Calculated properties

DFT (r2SCAN) predicts that orthorhombic RbGeB<sub>3</sub>O<sub>7</sub> (Pna2<sub>1</sub>, No. 33) (remark: signs depend on the cell's orientation) has a linear electrooptic coefficient r33 (electronic only) of 0.74 pm/V, a linear electrooptic coefficient r23 (electronic only) of -0.46 pm/V, a linear electrooptic coefficient r51 (electronic only) of -0.24 pm/V, a linear electrooptic coefficient r42 (electronic only) of -0.44 pm/V and a linear electrooptic coefficient r13 (electronic only) of -0.25 pm/V.
HSE06+SOC predicts that electron carriers in tetragonal Pb<sub>9</sub>TiO<sub>11</sub> (P4, No. 75) has a peak τ-scaled power factor σS²/τ at 300 K of 4.9 ×10¹⁰ W/(m K² s), a peak τ-scaled power factor σS²/τ at 600 K of 15 ×10¹⁰ W/(m K² s) and a peak τ-scaled power factor σS²/τ at 900 K of 27 ×10¹⁰ W/(m K² s).
r2SCAN+U gives rhombohedral Zn<sub>2</sub>FeCr<sub>3</sub>O<sub>8</sub> (R-3m, No. 166) a vibrational Helmholtz free energy at 50 K of 72 meV per atom, a vibrational Helmholtz free energy at 100 K of 72 meV per atom, a vibrational Helmholtz free energy at 200 K of 65 meV per atom, a vibrational Helmholtz free energy at 298 K of 52 meV per atom, a vibrational Helmholtz free energy at 600 K of -23 meV per atom and a vibrational Helmholtz free energy at 1000 K of -177 meV per atom.
r2SCAN+SOC gives Ba2WS5 (I4mm) (remark: The undoped crystal's own electrons and holes change the coefficient by 10 μV/K or more up to 10¹⁸ per cm³ at 600 K and up to 10¹⁹ at 900 K, and the second set's often at heavier doping and lower temperature too. Those values hang on the gap, and on giving electrons and holes the same relaxation time. r2SCAN usually makes a gap too narrow. HSE06 gives these bands a gap of 1.20 eV) a S (undoped, 600 K) of 18 μV/K and a S (undoped, 900 K) of 8 μV/K.
r2SCAN+rVV10 and r2SCAN predicts that hexagonal aluminium monoselenide (AlSe) (P6<sub>3</sub>/mmc, No. 194) has a dimensionless Fröhlich coupling strength for electrons of 0.479, a conduction-band polaron binding energy of 20 meV, a polaron mass for electrons of 0.53 m_e, a Fröhlich electron-phonon coupling parameter for holes of 0.701, a binding energy E<sub>pol</sub> of a hole polaron of 30 meV and a hole-polaron mass m<sub>pol</sub> of 0.69 m_e.
DFT (r2SCAN) gives Ti<sub>2</sub>AlC MAX phase (P6<sub>3</sub>/mmc, No. 194) (for T = 300 K) a median mean free path Λ of thermal energy carriers of 50 nm, a median group speed of heat-conducting phonon modes of 3.6 km s⁻¹ and a median lifetime of heat-carrying phonons of 13 ps.
r2SCAN+rVV10 gives ZrTiS4 (C2/m) an averaged Zr self-IFC of 178 N/m, an averaged Ti self-IFC of 129 N/m and an averaged S self-IFC of 129 N/m.
r2SCAN+U predicts that rhombohedral BaCo(PO<sub>4</sub>)<sub>2</sub> (R-3, No. 148) (for T = 600 K) has a 50% quantile of the κ<sub>L</sub>-weighted phonon frequency distribution of 75 cm-1 and a 90% quantile of the κ<sub>L</sub>-weighted phonon frequency distribution of 352 cm-1.
DFT (r2SCAN) gives trigonal BiPdTeO<sub>6</sub> (P-31c, No. 163) (remark: has imaginary modes) a phonon ω<sub>min</sub> (imaginary modes negative) of -230 cm-1 and a maximum phonon frequency of 691 cm-1.
r2SCAN+SOC predicts that p-type transport in triclinic SrB<sub>4</sub>O<sub>6</sub>F<sub>2</sub> (P-1, No. 2) (remark: The holes are so heavy that they may hop rather than move in bands, which the calculation assumes) has a Seebeck coefficient at 300 K and a carrier concentration of 1e+18 cm⁻³ of 813 μV/K, a Seebeck coefficient at 300 K and a carrier concentration of 1e+19 cm⁻³ of 614 μV/K, a Seebeck coefficient at 300 K and a carrier concentration of 1e+20 cm⁻³ of 416 μV/K and a Seebeck coefficient at 300 K and a carrier concentration of 1e+21 cm⁻³ of 216 μV/K.
HSE06+SOC predicts that orthorhombic Ba<sub>2</sub>Sn (Pnma, No. 62) has an undoped thermopower at 300 K with ∇T along a of -373 μV/K, an undoped thermopower at 600 K with ∇T along a of -170 μV/K, an undoped thermopower at 900 K with ∇T along a of -147 μV/K, a thermopower S (undoped, b direction, 300 K) of 22 μV/K, a thermopower S (undoped, b direction, 600 K) of -22 μV/K and a thermopower S (undoped, b direction, 900 K) of -65 μV/K.
r2SCAN+SOC gives electrons in elpasolite Rb2KBiF6 (remark: The electrons are so heavy that they may hop rather than move in bands, which the calculation assumes) a Seebeck coefficient at 600 K and a carrier concentration of 1e+18 cm⁻³ of -794 μV/K, a Seebeck coefficient at 600 K and a carrier concentration of 1e+19 cm⁻³ of -595 μV/K, a Seebeck coefficient at 600 K and a carrier concentration of 1e+20 cm⁻³ of -396 μV/K and a Seebeck coefficient at 600 K and a carrier concentration of 1e+21 cm⁻³ of -191 μV/K.